DFT results

When the reaction O-H* + MoCl5 → O-MoCl4* + HCl at a full inhibitor layer of bis(dimethylamino)dimethylsilane (bound by SiMe2(NMe2)2 + H* → SiC4H12N* + C2H7N; 1.8 per nm²), less one molecule per cell, on amorphous Al2O3 with 7.2 OH per 100 Å² of surface (1.11 nm² supercell) is calculated with HSE06-D3(BJ)//r2SCAN+rVV10 (remark: not checked against measurements; one patch of a glass that a learned potential made; the slab has a lower form), the transition-state energy (relative to the separated reactants) is -1.35 eV, the activation barrier (from the adsorbed state) is 0.44 eV, the shift of the transition-state energy by the inhibitor (inhibited less uninhibited surface, each at its best site) is 0.09 eV, the reaction energy (from the separated reactants to the adsorbed products) is -2.36 eV and the reaction energy (from the separated reactants to the separated products) is -1.90 eV.
When La in place of Hf paired with a vacancy of O at the 180° domain wall on (100) in polar orthorhombic (Pca21) HfO2 (with the tetragonal pattern reversed and the polar layers in register, charge +1, defect at (0, 0, 0) and (0.25, -0.25, -0.25) of the non-polar parent's cell, 3-fold O site, one defect per 51 Å² of wall) is calculated with r2SCAN on r2SCAN+rVV10 geometries (remark: not checked against measurements; the wall slides freely from some places; the wall is held partway through a step, so it depends on the defects' spacing; uncorrected for its images' field, which can attract the wall), the binding energy to the wall (positive if they attract) is 0.956 eV.
When Gd- and Ta-codoped o-Hf0.5Zr0.5O2 (Pca2₁), Gd at 12.5% and Ta at 12.5% of the cation sublattice (stress-free boundary conditions, one quasirandom Hf12Zr12Gd4Ta4O64 simulation cell, whole-cell polarization switching that swaps polar and spacer layers) is calculated with r2SCAN (remark: the same calculation in r2SCAN+rVV10 missed its lab check; another path to the same state is lower; real films switch at far lower fields), the intrinsic coercive field from the path's steepest slope (forward) is 7.4 MV/cm and the intrinsic coercive field from the path's steepest slope (backward) is 10.7 MV/cm.
When *SiClN(C(CH3)(NCH3))(CH3) → *Me-amd + *SiCl on RuSi(110) (CsCl type, Ru/Si-term.) (Me-amd: N,N'-dimethylacetamidinate) is calculated with harmonic transition-state theory on r2SCAN+rVV10//rev-vdW-DF2 (remark: the same calculation in rev-vdW-DF2 missed its lab check on barriers), the log10 of the forward rate constant in s⁻¹ (200 °C) is 7.7, the log10 of the forward rate constant in s⁻¹ (300 °C) is 8.5, the log10 of the forward rate constant in s⁻¹ (400 °C) is 9.1 and the log10 of the backward rate constant in s⁻¹ (300 °C, per site at unit coverages) is 9.9.
We ran r2SCAN on substitutional Pd on the Si site in beta-Si3N4 (space group P6_3/m) (net spin moment: 2 μB for charge 0, 3 μB for charge -1) (remark: the spin is unsure; a lower electronic state was found; such values missed their lab check) and found that its emission width at 0 K (electron capture at charge 0) is 0.49 eV.
We ran rev-vdW-DF2//r2SCAN+rVV10 on a neutral Si atom on Ga's site in clean GaN(10-10) surface under −3.0% in-plane strain (1.24 nm² surface cell) (remark: r2SCAN+rVV10 missed its lab check; includes a rearrangement of the surface; its electronic state is in doubt; the reference has a trapped carrier, so it depends on that one's depth) and found that its segregation energy from the sixth atomic layer to the third atomic layer (negative if favourable) is -0.32 eV.
We ran rev-vdW-DF2//r2SCAN+rVV10 on the reaction HfCp(OMe)3 → Hf(C5H5)(OMe)2* + OMe* (HfCp(OMe)3 = (cyclopentadienyl)trimethoxohafnium) on amorphous HfO2 with 6.7 OH per 100 Å² of surface (1.19 nm² supercell) (remark: r2SCAN+rVV10 missed its lab check on barriers; a lower path may exist; one patch of a glass that a learned potential made) and found that its activation barrier (from the adsorbed state) is 1.32 eV and its transition-state energy (relative to the separated reactants) is -0.96 eV.
We ran LC-ωPBE-D3(BJ)/SMD//B3LYP-D4 on the aqueous reaction H2O + H10O7Si5 (SMILES O[Si]1(O)O[SiH2]O[SiH2]O[SiH2]O[SiH2]O1) → Si(OH)3(OSiH2OSiH2OSiH2OSiH2OH) (non-ionized species at 1 mol·L⁻¹ in pure water, solvent not modeled explicitly) (remark: checked against only a few measurements) and found that its Gibbs energy of reaction at 25 °C is 25.4 kJ/mol.
We ran RPBE on r2SCAN geometries on Ir-for-Ni substitution in amorphous Ni60Nb40 (site average) (remark: the same calculation in r2SCAN missed its lab check; a learned potential made the glass; only 2 sites gave a value; sites were chosen for an easy hop of the host's atom) and found that its activation energy of the vacancy hop relative to Ni's own (barrier difference less binding) is -0.01 eV.
We ran PBEsol on F(i) diffusion in zircon-type ZrSiO4 (path: the lowest for long-range travel along one line, charge -1) (remark: a rival form or path lies close; not checked against measurements) and found that its migration volume (positive if pressure raises the barrier) is -0.2 Å³, its slope of the migration barrier with tensile biaxial strain in the (001) plane is 39 meV/%, its slope of the migration barrier with tensile strain under uniaxial stress along [100] (minimum over orientations) is -2 meV/% and its slope of the migration barrier with tensile strain under uniaxial stress along [100] (maximum over orientations) is 39 meV/%.
When L21 LuCu2In is calculated with r2SCAN (remark: not checked against measurements), the ballistic conductance per area (across the (001) plane) is 0.527 ×10¹⁵ S/m², the ballistic conductance per area (across the (110) plane) is 0.536 ×10¹⁵ S/m², the ballistic conductance per area (across the (111) plane) is 0.572 ×10¹⁵ S/m² and the ballistic conductance per area (mean over all planes) is 0.546 ×10¹⁵ S/m².
We ran r2SCAN + a Boltzmann size-effect model on hexagonal Au2InGa2 (space group P6_3/mmc) ((11-20) single crystal, transport along [1-100], fully diffuse surface scattering (p = 0)) (remark: not checked against measurements; its bulk resistivity comes from a calculation that missed its lab check) and found that its square-wire resistivity at 295 K (5 nm wide) is 29.1 μΩ cm, its square-wire resistivity at 295 K (10 nm wide) is 19.2 μΩ cm and its square-wire resistivity at 295 K (20 nm wide) is 14.2 μΩ cm.
We ran r2SCAN+rVV10 on the reaction Hacac → C5H8O2* (in which the surface's Si-Si bond parts; Hacac = acetylacetone (enol)) on Si(100)-(2×1) with two H per dimer, one on each dimer atom (1.18 nm² supercell) (remark: this method missed its lab check on barriers) and found that its activation barrier (from the adsorbed state) is 1.44 eV and its transition-state energy (relative to the separated reactants) is 1.06 eV.
We ran HSE06 on In adatom on freestanding monolayer 1T-HfS2 (remark: a carrier spreads over the cell; such sites, shapes and spins missed their lab check) and found that its net spin moment (charge 0) is 1 μB, its distance from the In atom to its nearest neighbour, S (charge 0) is 2.92 Å, its height of the In atom above the sheet's outer atomic plane (charge 0) is 2.09 Å and its Bader charge of the In atom (charge 0) is 0.77 e.
When the gas-phase dissociation AlMe2(CH2tBu)⁺ → AlMe(CH2tBu) + CH3⁺ is calculated with ωB97M-V//ωB97X-D3(BJ) (remark: not checked against measurements), the dissociation energy at 0 K is 5.19 eV.
When a Zn atom (neighbours O at 1.91, 1.96 and 2.07 Å; H at 1.59 Å; nearest metal Zn at 2.85 Å; 1.59 Å from the defect) at an O vacancy holding one H (charge -1; as H on metal; the missing O was bonded to 1 Ga and 2 Zn; nearest metals Zn at 1.6 Å, Ga at 1.7 Å, Zn at 2.1 Å, Zn at 2.8 Å and Zn at 3.7 Å) in a-InGaZnO4 (low density, 5.24 g/cc) is calculated with HSE06 on r2SCAN geometries (remark: such values missed their lab check; a learned potential made the glass; it may ionize in a larger cell; metals trap two of the electrons, and in HSE06 such forms are almost never as stable as charge +1), the quadrupole coupling C_Q of ⁶⁷Zn is 21.8 MHz and the field-gradient asymmetry η is 0.12.
We ran HSE06 on interstitial Zr in monoclinic ZrO2 (space group P21/c) (charge +1, spin 1/2, about C1 symmetry, nucleus: O with 4 Zr at 2.13 to 2.28 Å, 3.41 Å from the atom with the most spin) and found that its net p spin on the atom (in its PAW sphere) is 0.009 electrons.
When an O atom (in C7H6O; bonded to C, and to Si of the surface) of reacted benzaldehyde (turned into C8H9O (with CH3 from the slab, on Si)) on trimethylsilylated α-cristobalite SiO2(101) (2.4 OSiMe3/nm², 2.4 OH/nm²) (surface coverage 0.61 nm⁻²) is calculated with r2SCAN ΔSCF on r2SCAN+rVV10 geometries (remark: not checked against measurements; one of several forms of this termination; other products may be lower), the core-level O 1s binding-energy shift (relative to O bonded to C in gaseous benzaldehyde) is -0.85 eV, the initial-state part of the O 1s shift (relative to O bonded to C in gaseous benzaldehyde) is -0.35 eV and the final-state (screening) part of the O 1s shift (relative to O bonded to C in gaseous benzaldehyde) is -0.50 eV.
When HfCp(NMe2)3 adsorbed on bare RuAl(110) (non-dissociative adsorption, θ = 1.00 nm⁻²) is calculated with r2SCAN+rVV10 (remark: partly dissociated, with a bond stretched by over 18%; at best metastable, as a reacted form is lower in r2SCAN+rVV10), the deformation energy of the surface is 0.51 eV, the deformation energy of the adsorbate is 4.61 eV, the interaction energy of the deformed adsorbate and surface is -8.20 eV and the nonlocal dispersion term of the adsorption energy is -1.38 eV.
We ran rev-vdW-DF2 on an ordered monolayer of the thiol C11H24S (R-SH → RS* + ½ H2, R = undecyl) on clean Co(0001) single-crystal surface (3.81 molecules/nm², 1 per cell) (remark: this kind of calculation missed its lab check; such tilts were far too large) and found that its tilt of the tails from the surface normal is 49 degrees.
We ran optB86b-vdW on r2SCAN geometries on interstitial Cu in TaSi2 (space group P6222) (remark: not checked against measurements) and found that its solution energy (against bulk Cu) is 2.51 eV.
We ran r2SCAN on HSE06 geometries on a missing Ga atom paired with a H interstitial in wurtzite GaN (charge 0, spin 1, about Cs symmetry, nucleus: N with 3 Ga at 1.93 to 1.94 Å, with the most spin, mean of 2 alike) and found that its quadrupole coupling eQVzz/h of ¹⁴N is 3.67 MHz and its net spin on the atom (in its Voronoi cell) is 0.766 electrons.
We ran PBEsol on polar orthorhombic (Pca21) Hf0.5Zr0.5O2 with Gd on 3.12% of the cation sites, Sc on 3.12% of the cation sites and compensating vacancies on 1.56% of the O sites (stress-free, one quasi-random Hf15Zr15GdScO63 cell, lowest unconstrained path found for polarization reversal in 32 formula units) (remark: not checked against measurements) and found that its switching barrier is 35.5 meV per formula unit.
When the dissociative attachment process e + CF2ClCF2Cl → Cl⁻ + CF2ClCF2 in the gas phase (parent molecule: 1,2-dichlorotetrafluoroethane) is calculated with r2SCAN-D4//ωB97X-D3(BJ) (remark: not checked against measurements), the thermochemical threshold energy at 0 K is -0.14 eV.